Simulation summary

## 4H-silicon carbide, (N_C–B_C) defect complex, 4H polytype, charge +1, spin 1/2, on the hexagonal site of C and the quasi-cubic site of C, about C1 symmetry, nucleus: Si with 3 C at 1.89 to 1.90 Å and 1 B at 1.92 Å, 1.92 Å from the atom with the most spin
r2SCAN on HSE06 geometries results
remark: the isotropic part lacks core polarization
isotropic hyperfine interaction with the ²⁹Si nucleus: 20.1 MHz
b(²⁹Si) (A∥ = a + 2b): 0.32 MHz

## diamond cubic Si (space group Fd-3m), interstitial Ir, charge 0, spin 1/2, about Cs symmetry, nucleus: Si with 4 Si at 2.35 to 2.36 Å, 8.12 Å from the atom with the most spin, mean of 2 alike
DD-PBE0 on HSE06 geometries results
remark: the isotropic part lacks core polarization
isotropic hyperfine interaction with the ²⁹Si nucleus: -12.6 MHz
b(²⁹Si) (A∥ = a + 2b): -1.46 MHz

## beta-Si3N4 (space group P63/m), vacancy of N, charge -2, spin 1/2, on the N site with 3 Si at a mean 1.74 Å, about Cs symmetry, nucleus: Si with 3 N at 1.83 to 1.91 Å and 2 Si at 2.47 Å, with the most spin
r2SCAN on HSE06 geometries results
remark: the isotropic part lacks core polarization
isotropic hyperfine interaction with the ²⁹Si nucleus: -539 MHz
b(²⁹Si) (A∥ = a + 2b): -17.6 MHz

## alpha-quartz silica, Nb_Si, charge -1, spin 1, about C2 symmetry, nucleus: Si with 4 O at 1.58 to 1.63 Å, 3.17 Å from the atom with the most spin, mean of 2 alike
DD-PBE0 on HSE06 geometries results
remark: the isotropic part lacks core polarization
isotropic hyperfine interaction with the ²⁹Si nucleus: -10.5 MHz
b(²⁹Si) (A∥ = a + 2b): -0.87 MHz